Simulation summary

At the r2SCAN+rVV10 level, ordered CuI0.75Br0.25 (space group P-43m) shows an enthalpy of formation of -0.20 eV per atom.
At the r2SCAN level, RhIrGa2 (space group Fm-3m) shows an enthalpy of formation of -0.59 eV per atom.
According to PBE, HfIr2 (space group Fd-3m) has an enthalpy of formation of -0.65 eV per atom.
According to r2SCAN, Li2TcF6 (space group P-31m) has an enthalpy of formation of -2.84 eV per atom.
At the r2SCAN level, Cu2FeRuS4 (space group I-42m) shows an enthalpy of formation of -0.35 eV per atom.
According to r2SCAN+rVV10, KHSO4 (space group P21/m) has an enthalpy of formation of -1.70 eV per atom. In the lab, KHSO4 (Pbca) shows a formation enthalpy of -1161 kJ/mol (298 K).
At the r2SCAN level, Li2PtSn (space group F-43m) shows an enthalpy of formation of -0.69 eV per atom.
According to r2SCAN+U, SrDyV2O6 (space group P-1) has an enthalpy of formation of -3.12 eV per atom.
According to r2SCAN+rVV10, Te2S (space group C2) has an enthalpy of formation of 0.02 eV per atom.
At the r2SCAN level, LiCr2O4 (space group P21/c) shows an enthalpy of formation of -2.31 eV per atom.
At the r2SCAN+rVV10 level, LiEuScTe3 (space group Cmcm) shows an enthalpy of formation of -1.53 eV per atom.
At the r2SCAN level, YPdH3 (space group P-6m2) shows an enthalpy of formation of -0.51 eV per atom.